With LDA, we obtain for hexagonal Ge₃N₈Zr₃ [P6̄] (remark: doubtful: it includes the strain energy of another functional's geometry) an energy of formation of -1.07 eV per atom.
Measurements on AgCl (Fm-3m) find a formation enthalpy of -127.07 kJ/mol (298.15 K). Calculations on rocksalt AgCl [Fm3̄m] (started as rocksalt) with r2SCAN yield an energy of formation of -0.64 eV per atom.
Calculations on orthorhombic GeSi₁₁ [Pmm2] with LDA (remark: doubtful: it includes the strain energy of another functional's geometry) yield an energy of formation of 0.02 eV per atom.
With PBEsol, we obtain for Hf2Ti2VN5 [Imm2] an energy of formation of -1.71 eV per atom.